1. gaseous InH2(OSiMe3), name: dihydrido(trimethylsiloxo)indium: G0W0@ωB97X-D3(BJ)//ωB97X-D3(BJ) (remark: not checked against measurements) ionisation energy of occupied level 8, counted from the highest, degenerate levels grouped 14.5 eV, ionisation energy of occupied level 9, counted from the highest, degenerate levels grouped 15.9 eV, ionisation energy of occupied level 10, counted from the highest, degenerate levels grouped 21.8 eV, ionisation energy of occupied level 11, counted from the highest, degenerate levels grouped 22.6 eV, ionisation energy of occupied level 12, counted from the highest, degenerate levels grouped 24.8 eV, ionisation energy of occupied level 13, counted from the highest, degenerate levels grouped 25.1 eV
2. aqueous oxidation of the Si-B bond of SiH2(OH)-BH3⁻ (a cluster model of boron-doped silicon) by H2O2 with HF, 3 more explicit waters, c(etchant) = 1 mol/L, etchant preassembled, oxidation in one step: DLPNO-CCSD(T)/CBS//B3LYP-D4 plus ωB97M-V/SMD solvation (remark: this method missed its lab check) G_rel of the reactant complex (RC) at 25 °C, with the infinitely separated reactants set to zero 15.9 kJ/mol, ΔG_TS relative to separated reactants, Si-O formation, B-O formation, Si-B scission, O-O scission and H transfer, 25 °C 110.4 kJ/mol, G(product complex) − G(separated reactants) at 25 °C -483.6 kJ/mol
3. gas-phase ligand-exchange reaction Al(CH3)2Cl + TiCl4 → Al(CH3)Cl2 + Ti(CH3)Cl3: ωB97M-V//ωB97X-D3(BJ) (remark: not checked against measurements; the saddle lies below the separated products; part of the path wasn't followed, so the barrier may be higher) ΔH‡(298 K) from separated reactants on the singlet surface -8.3 kJ/mol
4. elementary reaction cyclo[CH2CH2CH2CH2CH]_ads → cyclo[CH2CH2CH2CHCH]_ads + H_ads over Mo/Si-terminated tetragonal-phase MoSi2(110): harmonic transition-state theory on optB88-vdW//rev-vdW-DF2 (remark: the same calculation in rev-vdW-DF2 missed its lab check on barriers; only an estimate, as no saddle converged) 200 °C forward rate constant, log10(k/s⁻¹) 7.3, 300 °C forward rate constant, log10(k/s⁻¹) 8.3, 400 °C forward rate constant, log10(k/s⁻¹) 9.0, log10 of the reverse reaction rate per site in s⁻¹ at unit coverages and 300 °C 7.9
5. a shorted capacitor of tetragonal (P4mm) PbTiO3 (001) between RuO2-ended SrRuO3(001) electrodes, 17 cation planes thick, ending in PbO, cubic perovskite SrRuO3 strained to fit the film, abrupt single-domain model, with Ca in place of all the outermost cations at its top interface, polarized away from the top interface, at the interface that the polarization points away from: r²SCAN+rVV10 (remark: not checked against measurements) interfacial O–Ru contact density (O in the film, Ru in the electrode) 6.6 per nm², shortest distance from a film oxygen atom to an electrode ruthenium atom 1.89 Å, mean interfacial bond length between film O and electrode Ru 1.89 Å, interfacial Ca–Ru contact density (Ca in the film, Ru in the electrode) 26.6 per nm², shortest distance from a film calcium atom to an electrode ruthenium atom 3.54 Å, mean interfacial bond length between film Ca and electrode Ru 3.54 Å
6. SiO2(101) (α-cristobalite, 4.9 single silanols/nm²), band of the O-H stretch of OH bonded to Hf and Si (one mode per cell) at the reacting site before the step O-Hf(OMe)3* + H2O → O-Hf(OH)(OMe)2* + MeOH (earlier: Hf(OMe)4 monomer binds at O-H and loses OMe as MeOH), 1.6 nm² per periodic cell: PBEsol average interatomic distance in the bonds that stretch 0.985 Å
7. Al4Sb3As in P-43m, cubic, B incorporated on the Al sublattice, chemically ordered alloy: r²SCAN+rVV10 with HSE06 band edges only stable charge state q 0.00 e
8. RP-type layered perovskite Ca4Ti3O10, (001) film at +2% biaxial strain, space group Pc, the ideal Ruddlesden-Popper cell's axes a ≤ b: r²SCAN+rVV10 (remark: this method missed its lab check; the Ruddlesden-Popper cell can't hold tilts that may lower it; the cell is polar, so this may be a frozen ferroelectric's response; r2SCAN+rVV10 missed a lab check of how strain shifts anatase's soft mode) soft-mode frequency along the a axis 131 1/cm, ω_soft (E ∥ b) 131 1/cm, soft-mode frequency (E ∥ c) 346 1/cm, relative contribution of the soft mode to the lattice dielectric constant along a 0.16, relative weight of the soft mode in the phonon part of the permittivity (E ∥ b) 0.16, soft-mode share of the c-axis lattice permittivity 0.23
9. amorphous GaZnO_x (Ga/Zn = 1/1), O atom (neighbours Ga at 1.85 Å (which has 4 O), Zn at 2.03 Å (4 O), Zn at 2.04 Å (4 O), Zn at 2.07 Å (5 O)), pristine structure from quench run 8: r2SCAN (remark: not checked against measurements; a learned potential made the glass) initial-state O 1s core-level binding energy shift relative to the O average in the defect-free film 0.09 eV
10. C in Fd-3m, cubic, substitutional Ge impurity complexed with a substitutional Mg impurity, ground-state structure at each charge state q: r2SCAN lowest diagonal component of the elastic dipole tensor in its principal axes, for charge state +1 and a Fermi level at the valence band edge (positive if it swells the crystal) 18.9 eV, second-largest principal value of the elastic dipole tensor P_ij at q = +1 with the Fermi level at the valence band edge (positive sign for expansion) 64.2 eV, largest elastic dipole eigenvalue at charge +1, Fermi energy at the valence-band maximum (positive if the lattice expands) 68.9 eV
11. amorphous InGaO_x (In/Ga = 1/2), O atom (bonded to 1 In and 2 Ga; 3.18 Å from the defect) at an O vacancy holding one H (charge +1; as H on metal; the missing O was bonded to 2 In and 1 Ga; nearest metals Ga at 1.9 Å, In at 2.7 Å, Ga at 3.0 Å, Ga at 3.2 Å and In at 3.2 Å): LAK on r²SCAN geometries (remark: such values missed their lab check; a learned potential made the glass) C_Q(¹⁷O) 3.68 MHz
12. amorphous In-Zn oxide (In:Zn = 1:3), O atom (bonded to 4 Zn; 3.21 Å from the defect) at an O vacancy (charge 0; the missing O was bonded to 2 In and 2 Zn; nearest metals Zn at 1.8 Å, In at 2.2 Å, In at 2.2 Å, Zn at 2.4 Å and Zn at 3.1 Å): r2SCAN (remark: such values missed their lab check; a learned potential made the glass; it may ionize in a larger cell) C_Q(¹⁷O) 2.31 MHz, asymmetry parameter η of the electric field gradient tensor 0.73